DFT results

## tetragonal Pd2Ti in I4/mmm, tetragonal, Sb incorporated on the Pd sublattice (Sb_Pd), 1 in 18
r2SCAN results
a: 3.285 Å
cell length c: 8.598 Å
average nearest-neighbor distance at the 14-coordinate dopant site: 2.945 Å
change in average atomic volume: 1.554 %

## tetragonal NiRhP in P4/nmm, tetragonal, Al incorporated on the Ni sublattice (Al_Ni), 1 in 8
r2SCAN results
a: 3.503 Å
cell length c: 5.906 Å
average nearest-neighbor distance at the 12-coordinate dopant site: 2.542 Å
change in average atomic volume: 1.949 %

## 1T-NbSe2, Ni incorporated on the Nb sublattice (Ni_Nb), 11.1% Ni
r2SCAN+rVV10 results
a: 3.505 Å
cell length c: 6.172 Å
average nearest-neighbor distance at the 6-coordinate dopant site: 2.412 Å
change in average atomic volume: -0.799 %

## orthorhombic Bi4La5Sb in Immm, orthorhombic
r2SCAN results
a: 4.695 Å
cell parameter along the b axis: 6.637 Å
cell length c: 23.46 Å
density: 7.504 g/cc
nearest-neighbor distance averaged over all atoms: 3.310 Å
average nearest-neighbor distance around La (CN = 6): 3.319 Å